Simulation summary

[GGA-PBEsol] B3-type Zn₀.₆₇Mg₀.₃₃O:Y with cation-site occupancies of 8.33% Y and 4.17% compensating vacancies, stress-free, Zn₂₆Mg₁₆Y₄O₄₈ SQS supercell, one configuration (remark: the same calculation in HSE06 missed its lab check): calculated energy band gap (counting any defect levels) = 1.4 eV